First-principles data

Within r2SCAN, sigma-5 (310)[001] symmetric tilt grain boundary in fcc Cu with Mo impurity (substitutional at a Cu site 1.6 Å from the GB plane, one solute per 0.81 nm²) (remark: this method missed its lab check) is found to have a segregation energy from a substitutional site in bulk Cu (negative if bound) of -0.26 eV.

the gas-phase dissociation ZnMe(CH2Ph) → Zn(CH2Ph) + CH3 was studied in B2GP-PLYP-D3(BJ)//ωB97X-D3(BJ) (remark: not checked against measurements), where its bond dissociation energy at 0 K equals 2.99 eV.

A surface Mo atom (bonded to 10 Mo, and to 2 C of the adsorbate; 0.2 Å above the adsorbate-free surface's top heavy atom) beside intact adsorbed pyrrole on Mo(110) (clean surface) (at a coverage of 0.89/nm²) was studied in PBEsol ΔSCF on r2SCAN+rVV10 geometries (remark: its lab check passed, but had no case like this), where its core-level Mo 3d5/2 binding energy (from the Fermi level, calibrated to one measured line) equals 227.95 eV and its core-level Mo 3d5/2 binding-energy shift (relative to the substrate's own line) equals 0.05 eV.

Within r2SCAN+rVV10, a Pca2_1 HfO2 (011) slab in vacuum (8 cation layers) (polar axis ∥ c, biaxial strain ε = +1.5%, uncapped) (remark: not checked against measurements; it may have no barrier to the lower form; only metastable) is found to have a spacing between cation layers 1 and 2 (counted from the polarization's positive face) of 1.290 Å, a spacing between cation layers 2 and 3 (counted from the polarization's positive face) of 2.049 Å, a spacing between cation layers 3 and 4 (counted from the polarization's positive face) of 1.646 Å, a spacing between cation layers 4 and 5 (counted from the polarization's positive face) of 2.035 Å, a spacing between cation layers 5 and 6 (counted from the polarization's positive face) of 1.450 Å and a spacing between cation layers 6 and 7 (counted from the polarization's positive face) of 2.062 Å.